{"formula": "HfZrO4", "sg": "#4", "xc": "PBE", "energy of formation [eV/atom]": -3.44}
{"formula": "ZrMoCS", "sg": "#187", "xc": "PBE", "remark": "doubtful: it includes the strain energy of another functional's geometry", "energy of formation [eV/atom]": -0.83}
{"formula": "Ta2As3P", "sg": "#12", "xc": "PBE", "energy of formation [eV/atom]": -0.51}
{"formula": "CdI2-type SnSe2", "case": "nanosheet, 1-layer slab", "xc": "MS2", "remark": "doubtful: it includes the strain energy of another functional's geometry", "energy of formation [eV/atom]": -0.40}
{"formula": "Li4C2PN3", "sg": "Amm2", "xc": "PBE", "remark": "doubtful: it includes the strain energy of another functional's geometry", "energy of formation [eV/atom]": -0.48}
{"formula": "K3NaTeSO8", "sg": "#156", "xc": "revPBE+D3", "remark": "doubtful: it includes the strain energy of another functional's geometry", "energy of formation [eV/atom]": -1.67}
{"formula": "MnBi2S2Te2", "sg": "#160", "xc": "rev-vdW-DF2", "energy of formation [eV/atom]": -0.29}
{"formula": "Pb2ZrNbO6", "sg": "Fm-3m", "xc": "MACE-MPA-0 (machine-learned potential)", "energy of formation [eV/atom]": -2.31}
{"formula": "ZrGe2Si3N8", "sg": "#12", "xc": "LDA", "energy of formation [eV/atom]": -1.08}
{"formula": "Co2Br5Cl", "sg": "#38", "xc": "LDA", "remark": "doubtful: it includes the strain energy of another functional's geometry", "energy of formation [eV/atom]": -0.69}
{"formula": "Na4Li2MnCl8", "sg": "#139", "xc": "PBE", "energy of formation [eV/atom]": -1.69}
{"formula": "Sc4AlInN6", "sg": "#5", "xc": "r2SCAN+D3(BJ)", "remark": "doubtful: it includes the strain energy of another functional's geometry", "energy of formation [eV/atom]": -1.68}
{"formula": "BaSrC4N4S4", "sg": "C2", "xc": "PET-OMat-S (machine-learned potential)", "energy of formation [eV/atom]": -0.55}
{"formula": "Cd2H3F", "sg": "#224", "xc": "r2SCAN", "energy of formation [eV/atom]": -0.25}
{"formula": "Cs2PbGeI6", "sg": "#83", "xc": "PET-MAD-S 1.6 (machine-learned potential)", "energy of formation [eV/atom]": -1.19}
{"formula": "Se8S", "sg": "P1", "xc": "LDA", "remark": "doubtful: it includes the strain energy of another functional's geometry", "energy of formation [eV/atom]": 0.00}
{"formula": "NaNbSe2", "sg": "P63/mmc", "xc": "PBEsol", "energy of formation [eV/atom]": -1.04}
{"formula": "wurtzite MgO", "xc": "revPBE+D3(BJ)", "remark": "doubtful: it includes the strain energy of another functional's geometry", "energy of formation [eV/atom]": -2.51, "lab value": "MgO (Fm-3m): formation enthalpy -601.6 kJ/mol"}
{"formula": "HfTiGe2Si2", "sg": "#22", "xc": "PBE", "energy of formation [eV/atom]": -0.44}
{"formula": "In8TeSSe6", "sg": "Cm", "xc": "PBE+D3", "remark": "doubtful: it includes the strain energy of another functional's geometry", "energy of formation [eV/atom]": -0.54}
{"formula": "double perovskite Sr2LiReO6", "sg": "#225", "xc": "LDA", "energy of formation [eV/atom]": -2.86}
{"formula": "AuCo3Sn4", "sg": "#10", "xc": "PET-OMat-S (machine-learned potential)", "energy of formation [eV/atom]": -0.07}
{"formula": "fluorite-type SrCl2", "sg": "Fm-3m", "xc": "SevenNet-l3i5+D3(BJ) (machine-learned potential)", "energy of formation [eV/atom]": -2.67, "lab value": "formation enthalpy -828.9 kJ/mol (cubic, 298 K)"}
{"formula": "YScTa2O8", "sg": "#1", "xc": "PBEsol", "energy of formation [eV/atom]": -3.29}